DFT results

At the r2SCAN level, cubic Sr$_3$SiO$_5$ (strontium oxyorthosilicate) in P-43m (using the Ba$_3$SiO$_5$ cell parameters) shows a theoretical bandgap energy of 3.15 eV.

According to HSE06, Cd2Cu in P4/mmm has a theoretical bandgap energy of 0.00 eV.

At the HSE06 level, triclinic BaSr$_3$N$_4$Cl$_2$ in P1 (remark: doubtful: a missing or small moment may come from starting with too little spin, or none) shows a theoretical bandgap energy of 0.00 eV.

At the HSE06 level, tetragonal CaMg$_2$Pt$_3$ in P4/mmm (using the CaMg$_2$Au$_3$ cell parameters) shows a theoretical bandgap energy of 0.00 eV.